formula & space group & lab value & functional & modulus of elasticity in shear [GPa] & Young's modulus [GPa] \\
\hline
Rh2O3(II)-type iron(III) oxide & Pbcn & Fe2O3 (hematite, R-3c): shear modulus = 91 GPa (298 K), Young's modulus = 275 GPa & r2SCAN meta-GGA & 88 & 230 \\